Calculated properties

GGA-PBE gives ordered Mg0.5Zn0.5F2 (P-42_1m) a lattice constant a of 4.743 Å and a lattice constant c of 6.272 Å.
GGA-PBEsol predicts that ordered Si0.5Sn0.5 (10-11) (R-3m) (slab thickness 14.3 Å, H-passivated) has a theoretical band gap of 0.00 eV.
GGA-PBE gives ordered Cd0.5Hg0.5Te (11-20) (R3m) (9.4-Å-thick slab) an ionization energy of 5.15 eV.
EAM (force field) gives Pt3Pd2 (100) (C2/m) (12.0-Å-thick slab) a surface energy of 2.07 J/m2.
PET-OMAD-S (machine-learned potential) predicts that a neutral vacancy on the Te sublattice (VTe) (site 3 of 4) in WTiMo2Te8 (Cm) (24-atom supercell, referenced to the pure elements) (remark: doubtful: it includes the strain energy of another functional's geometry) has a formation energy of 3.19 eV.
GGA-PBEsol gives Ga3AsSb2 (100) (I-4m2) (8.5-Å-thick slab) an ionization energy of 4.57 eV.
GGA-PBEsol predicts that a neutral As-on-P antisite in Ga3As2P (I-4m2) (30-atom cell, from the pure elements) (remark: doubtful: it includes the strain energy of another functional's geometry) has a formation energy of 0.13 eV.
GGA-PBE gives substitutional Ge on the Bi site (GeBi) in CuAu-type NaBi (doped with 25% germanium) a density of states within about 0.4 eV of the Fermi level of 0.344 states/eV per atom.
GGA-PBEsol gives neutral interstitial F (F_i) in CaGa2S4 (Cccm) (28-atom supercell, referenced to the pure elements) a formation energy of -0.90 eV.
GGA-PBEsol gives a neutral Li interstitial in Al3BN4 (P-42m) (under +2.4% of biaxial strain in the (001) plane, 32-atom cell) a theoretical widest gap near the Fermi level of 1.487 eV and a theoretical gap between filled and empty levels of 0.000 eV.
GGA-PBEsol gives Mg2SnGeO6 (Cm) a density of 4.702 g/cm³, a mean distance to the nearest neighbour of 1.878 Å, a lattice constant a of 12.83 Å, a lattice constant b of 3.144 Å, a lattice constant c of 6.013 Å and a β of the conventional cell of 102.0 °.
r²SCAN predicts that PtPdSi2 (010) (P2_1/m) (3.6-Å-thick slab) has a theoretical band gap of 0.00 eV.
GGA-PBEsol predicts that zinc-blende CdS (110) (F-43m) (12.4-Å-thick slab) has a surface energy of 0.43 J/m2.
SevenNet-l3i5 (machine-learned potential) predicts that Nb2TiVO8 (Cm) has a volume of 13.5 Å³/atom.
PET-OMat-S (machine-learned potential) gives Mo3Co3SnGeSi2 (Pm) a shear modulus (Hill average) of 44.94 GPa, a Young's modulus (Hill average) of 124.2 GPa, a highest zone-centre vibration of the computed cell of 485.4 cm⁻¹, a Poisson's ratio (Hill average) of 0.382, a longitudinal speed of sound in a polycrystal of 5.415 km/s and a transverse speed of sound in a polycrystal of 2.369 km/s.
LDA predicts that tetragonal CuZr2 (001) (16.6-Å-thick slab) has a theoretical band gap of 0.00 eV. Measurements on bulk CuZr2 (I4/mmm) find a band gap of 0 eV (a metal, no gap).
SevenNet-l3i5 (machine-learned potential) gives Heusler TiCo2Sn (110) (8.6-Å-thick slab) a surface energy of 1.30 J/m2.
GGA-PBE gives AlAs (110) (8.1-Å-thick slab) an electron affinity of 4.20 eV. In experiments on AlAs (F-43m), the electron affinity is 3.5 eV (300 K).
HSE06@PBE gives a sheet of NbReS4 a theoretical widest gap near the Fermi level of 1.891 eV and a theoretical gap between filled and empty levels of 1.891 eV.
LDA gives NaBiSeS (I4_1md) a formation energy of -0.76 eV/atom.
PET-OMAD-S (machine-learned potential) predicts that a sheet of Ga4Te2SeS has a formation energy of -0.43 eV/atom.
GGA-PBEsol predicts that substitutional Pt on the Pd site (PtPd) in PdPb2 (I4/mcm) (doped with 25% platinum) has a density of states within about 0.4 eV of the Fermi level of 0.459 states/eV per atom.
rSCAN predicts that Hg substituting for P in a sheet of MgP2SnS6 (1 in 6) has a theoretical widest gap near the Fermi level of 1.556 eV and a theoretical gap between filled and empty levels of 0.000 eV.
LDA predicts that a neutral vacancy (VC) (site 2 of 2) in C (C2/m) (calculated in a cell of 36 atoms) (remark: doubtful: the moment doesn't fit the electron count, so bands are partly filled on this k-mesh) has a net spin moment of the cell of 0.768 μB and a largest spin moment on one atom of 0.085 μB.